chalcopyrite BeSnAs2 by an estimate of the branch point (r2SCAN+rVV10) → height of the branch point above the valence-band top 0.04 eV
calcium-ferrite-type CaGa2O4 by an estimate of the branch point (r2SCAN) → height of the branch point above the valence-band top 3.10 eV
PbGa2O4 (space group Ama2) by an estimate of the branch point (r2SCAN) → height of the branch point above the valence-band top 2.36 eV
zinc-blende gallium(III) phosphide (space group No. 216) by an estimate of the branch point (r2SCAN+rVV10) → height of the branch point above the valence-band top 0.41 eV